First-principles data

Q: What does hybrid DFT (HSE06) give for three-coordinated Ge defect (2 × Ge, 1 × O neighbors) near the interface of Ge(001) with SiO2 (0.6 Å into the Ge from interface 1, total charge 0, reaction: Ge• + NH3 → Ge-NH2 + H) (remark: one path at one site in one model; the bonds that change differ from those named; the released atom ends up bonded, not free; not checked against measurements)?
A: The transition-state energy, E_TS, with the bare neutral dangling bond and NH3 in the gas phase as the energy zero is 1.84 eV and the energy of the final state with respect to the neutral dangling bond plus free NH3 is 1.49 eV.

Q: What does LC-ωPBE give for three-coordinated Si defect (2 × Si, 1 × O neighbors) near the interface of Si(001) with HfO2 (0.4 Å into the Si from interface 1, the upper (001) face of Si against HfO2, total charge 0, reaction: Si• + NH3 → Si-NH2 + H) (remark: one path at one site in one model; the bonds that change differ from those named; the released atom ends up bonded, not free; not checked against measurements)?
A: The transition-state energy, E_TS, with the bare neutral dangling bond and NH3 in the gas phase as the energy zero is 0.99 eV.

Q: What does DFT (r2SCAN) give for a Ge3≡Ge• dangling bond near the GeO2/Ge(001) interface (1.5 Å into the Ge from interface 2, total charge 0, reaction: Ge• + NH3 → Ge-NH2 + H) (remark: one path at one site in one model; the bonds that change differ from those named; the released atom ends up bonded, not free; an end point may not be fully relaxed; may include a change elsewhere in the stack; not checked against measurements)?
A: The transition-state energy, E_TS, with the bare neutral dangling bond and NH3 in the gas phase as the energy zero is 1.26 eV and the energy of the final state with respect to the neutral dangling bond plus free NH3 is 0.20 eV.

Task: estimate the hybrid DFT (HSE06) result for a Ge dangling bond (backed by two Si and one Ge) near the interface of SiO2 on relaxed Si0.5Ge0.5(001) (0.9 Å into the Si0.5Ge0.5 from interface 1, total charge 0, reaction: Ge• + NH3 → Ge-NH2 + H) (remark: one path at one site in one model; the bonds that change differ from those named; the released atom ends up bonded, not free; not checked against measurements).
Answer: transition-state energy, E_TS, with the bare neutral dangling bond and NH3 in the gas phase as the energy zero 1.15 eV and energy of the final state with respect to the neutral dangling bond plus free NH3 1.04 eV

Task: estimate the LC-ωPBE result for a near-interface As dangling-bond trap with Al, Ga and In back bonds (one of each) for Al2O3 on As-terminated In0.5Ga0.5As(001) (1.1 Å into the In0.5Ga0.5As from interface 1, the upper As-terminated (001) face of In0.5Ga0.5As against Al2O3, total charge 0, reaction: among the atoms of As• + NH3, a step that breaks As-As and N-H and forms As-H and As-N) (remark: one path at one site in one model; a more direct path may be much lower; an end point may not be fully relaxed; not checked against measurements).
Answer: transition-state energy, E_TS, with the bare neutral dangling bond and NH3 in the gas phase as the energy zero 0.63 eV